Calculated properties

Q: What does transition-state theory on r2SCAN+rVV10 give for the reaction O-In(acac)2* + H2O → O-In(OH)(acac)* + Hacac (co-reactant's ligand exchange; following O-H* + In(acac)3 → O-In(acac)2* + Hacac; the grafted In is bonded to one O and two OH of the surface) on β-Ga2O3(010), hydroxylated, terminal OH 5.8 nm⁻², bridging OH 5.8 nm⁻² (surface cell area 1.37 nm²) (remark: this method missed its lab check on barriers; a higher saddle may lie on the way; a lower path may exist; the barrier may be largely the molecule's release from another site; the reference surface relaxed to a lower form)?
A: The log10 of the rate of crossing the barrier in s⁻¹ (from the gas at 1 Torr, per free site, 200 °C) is -5.1, the log10 of the rate of crossing the barrier in s⁻¹ (from the gas at 1 Torr, per free site, 300 °C) is -3.9, the log10 of the rate of crossing the barrier in s⁻¹ (from the gas at 1 Torr, per free site, 400 °C) is -3.1, the log10 of the rate constant of crossing the barrier in s⁻¹ (from the adsorbed state, 100 °C) is -8.4, the log10 of the rate constant of crossing the barrier in s⁻¹ (from the adsorbed state, 200 °C) is -3.9 and the log10 of the rate constant of crossing the barrier in s⁻¹ (from the adsorbed state, 300 °C) is -0.9.

Task: estimate the transition-state theory on r2SCAN+rVV10 result for the reaction SiH2Cl2(g) → SiH2Cl* + Cl* (dissociative adsorption; SiH2Cl goes to the In adatom and Cl to the In rest atom) at an adatom and the nearest rest atom (bare In and bare In) on clean InN(0001)-(2×2) with In adatoms (surface cell area 1.30 nm²) (remark: this method missed its lab check on barriers; a lower path may exist; the path was followed in a higher electronic state).
Answer: log10 of the rate of crossing the barrier in s⁻¹ (from the gas at 1 Torr, per free site, 400 °C) 1.5, log10 of the rate of crossing the barrier in s⁻¹ (from the gas at 1 Torr, per free site, 550 °C) 1.5, log10 of the rate of crossing the barrier in s⁻¹ (from the gas at 1 Torr, per free site, 700 °C) 1.6, log10 of the rate constant of crossing the barrier in s⁻¹ (from the adsorbed state, 400 °C) 8.4, log10 of the rate constant of crossing the barrier in s⁻¹ (from the adsorbed state, 550 °C) 9.1 and log10 of the rate constant of crossing the barrier in s⁻¹ (from the adsorbed state, 700 °C) 9.6